Q: What does r2SCAN's bands fitted to HSE06's (with spin-orbit coupling) give for RbInTe2 [I4/mcm]?
A: The band gap of the bands used, in HSE06 with spin-orbit coupling is 1.58 eV.

Q: What does HSE06 with spin-orbit coupling where it matters, over all directions give for HgIn4As4Se [R3m, rhombohedral]?
A: The electron effective mass is 0.03 m_e.

Q: What does r2SCAN+DMFT at 600 K with a fixed double counting, paramagnetic, with an assumed rate for phonons give for LiTi3O6 [Cm] (double counting: fixed, bands: r2scan, kelvin: 600) (remark: with mostly assumed scattering)?
A: The paramagnet's resistivity at 600 K by DMFT is 404 μΩ cm and the paramagnet's Seebeck coefficient at 600 K by DMFT is -42.5 μV/K.

Q: What does DFT (r2SCAN) give for GeSe2 [Fd-3m] (remark: without scattering by electrons)?
A: The lattice thermal conductivity along a at 300 K by the Boltzmann equation in r2SCAN is 2.26 W/(m K), the lattice thermal conductivity along b at 300 K by the Boltzmann equation in r2SCAN is 2.26 W/(m K), the lattice thermal conductivity along c at 300 K by the Boltzmann equation in r2SCAN is 2.26 W/(m K), the mean lattice thermal conductivity with one isotope of each element at 300 K by the Boltzmann equation in r2SCAN is 2.28 W/(m K) and the lattice thermal conductivity in its best direction at 300 K by the Boltzmann equation in r2SCAN is 2.26 W/(m K).

Task: estimate the DFT (r2SCAN) result for CsNa2BN2 [I4/mmm, tetragonal].
Answer: volume 16.6 Å³/atom

Task: estimate the AMSET without the carriers' screening of phonons (r2SCAN's bands fitted to HSE06's, with spin-orbit coupling) result for the scandium aluminum oxide Sc4Al4O11 [P1, triclinic].
Answer: share of polar phonons in the pure crystal's scattering of electrons at 900 K 98 %, ratio of the best axis's peak power factor with electrons at 900 K by AMSET to the worst axis's at that doping 2.8, peak power factor with electrons at 900 K by AMSET along the best axis 1.9 μW/(cm K²), conductivity with 10¹⁹ electrons per cm³ at 900 K by AMSET 1 S/cm and mobility with 10¹⁹ electrons per cm³ at 900 K by AMSET 0.0 cm²/(V s)

Task: estimate the r2SCAN+rVV10 result for GaAlSbAs [R3m, rhombohedral].
Answer: shear modulus 37 GPa and Young's modulus 93 GPa

Task: estimate the DFT (PBEsol) result for the yttrium bismuth telluride Y4Bi3Te [I4/mmm, tetragonal].
Answer: theoretical band gap 0.00 eV